Simulation summary

| Compound | System | Method | Remark | log10(θ) at adsorption-desorption equilibrium for the intact molecule, 250 °C, reactions ignored |
|---|---|---|---|---|
| amorphous SiO₂ with 4.1 OH per 100 Å² of surface | tetrakis(tert-butoxo)hafnium adsorbed on a full inhibitor layer of bis(dimethylamino)dimethylsilane (bound by SiMe2(NMe2)2 + H* → SiC4H12N* + C2H7N; 2.1 per nm²), 10 Pa gas pressure, 1.45 nm² cell | transition-state theory on optB88-vdW//r2SCAN+rVV10 | not checked against measurements; crowded by its periodic images; one patch of a glass that a learned potential made; the slab has a lower form; with estimated vibrations | -4.8 |